DFT results

HSE06 predicts that hexagonal AlHfPd2 (P6_3/mmc, No. 194) (remark: doubtful: it includes the strain energy of another functional's geometry) has a formation energy of -0.98 eV/atom.
MS0 predicts that Ba3Hf3Sb2P4 (P-1) (remark: doubtful: it includes the strain energy of another functional's geometry) has a formation energy of -1.01 eV/atom.
LDA predicts that cubic CuF6Nb (Fm-3m, No. 225) has a formation energy of -2.80 eV/atom.
HSE06 predicts that orthorhombic HfNZr2 (Immm, No. 71) has a formation energy of -0.99 eV/atom.
HSE06 predicts that orthorhombic LaMgNO (Pmc2_1, No. 26) has a formation energy of -1.96 eV/atom.
PBEsol predicts that rhombohedral GaIn4P5 (R3m, No. 160) has a formation energy of -0.23 eV/atom.
PBEsol predicts that Y2AuO2 (I4/mmm) has a formation energy of -2.67 eV/atom.
r2SCAN+rVV10 gives trigonal NbS8Sn3 (P-3m1, No. 164) (remark: doubtful: it includes the strain energy of another functional's geometry) a formation energy of -0.69 eV/atom.
AM05 predicts that tetragonal K3Na4RbS4 (I4mm, No. 107) has a formation energy of -1.01 eV/atom.
rev-vdW-DF2 gives BaAg2Sn (R-3m) a formation energy of -0.30 eV/atom.
PBEsol gives tetragonal Al2CuLiS4 (I-4, No. 82) a formation energy of -1.06 eV/atom.
SevenNet-0 (machine-learned potential) predicts that cubic Fe4TaTi (F-43m, No. 216) has a formation energy of -0.32 eV/atom.
vdW-DF2 predicts that tetragonal S2V3 (I4/mmm, No. 139) has a formation energy of -0.71 eV/atom.
HSE06 gives tetragonal Sn2ZnZr (P4/mmm, No. 123) a formation energy of -0.19 eV/atom.
RPA@r2SCAN predicts that tetragonal Ca2GaIrN (P4/mmm, No. 123) has a formation energy of -0.48 eV/atom.
PET-MAD-S 1.6 (machine-learned potential) predicts that rhombohedral MgNaP (R-3m, No. 166) has a formation energy of -0.76 eV/atom.